{"compound": "wurtzite GaN", "space_group": "P63mc", "system": "Fe on Ga's site next to Ge on Ga's site, charge +1, spin 5/2, about Cs symmetry, nucleus: Ga with 4 N at 1.94 to 1.95 Å, 3.18 Å from the atom with the most spin, mean of 2 alike", "method": "r2SCAN on HSE06 geometries", "remark": "the isotropic part lacks core polarization; in a test radical the isotropic part was over 25% off the all-electron value", "⁶⁹Ga isotropic hyperfine coupling [MHz]": 6.17, "axial hyperfine coupling constant b of ⁶⁹Ga (with A∥ = a + 2b) [MHz]": 1.06}
{"compound": "β-Ga2O3", "space_group": "C2/m", "system": "Mg on Ga's site next to Zn on Ga's site, charge 0, spin 1, on the Ga site with 4 O at a mean 1.84 Å and the Ga site with 6 O at a mean 2.00 Å, about C1 symmetry, nucleus: Ga with 4 O at 1.81 to 1.89 Å, 1.89 Å from the atom with the most spin", "method": "DD-PBE0 on HSE06 geometries", "remark": "the ground state is unsure; the isotropic part lacks core polarization", "⁶⁹Ga isotropic hyperfine coupling [MHz]": -37.5, "axial hyperfine coupling constant b of ⁶⁹Ga (with A∥ = a + 2b) [MHz]": -0.58}